Simulation summary

Formula; Symmetry; System; Method; Substitutional energy [eV]
Mg2PdAu4Zn; P4/mmm, no. 123; Ga_Au defect, 1 in 16; PBEsol; 0.07